First-principles data

r²SCAN predicts that TmCo12B6 (R-3m) has a principal EFG component V<sub>zz</sub> at the B site of 0.75 ×10²¹ V/m², an asymmetry parameter of the electric field gradient at B of 0.68, a magnitude of e²qQ/h at the B site of 0.736 MHz and a max. NQR freq. (B) of 0.395 MHz.